Computed values

Crystal  Case  Functional  Remark  Quadrupole coupling C_Q of ²H [MHz]  Field-gradient asymmetry η
a-InGaZnO4  H atom (neighbours Zn at 1.67 Å (which has 3 O), Zn at 1.73 Å (3 O); nearest O at 2.47 and 2.55 Å) at interstitial H (charge -1; as H on metal; nearest metals Zn at 1.7 Å, Zn at 1.7 Å, Zn at 2.6 Å, Zn at 2.8 Å and Zn at 3.3 Å)  HSE06 on r²SCAN geometries  such values missed their lab check, which had only other elements; a learned potential made the glass; usually not the lowest form at this charge; includes a lasting rearrangement of the glass  0.073  0.17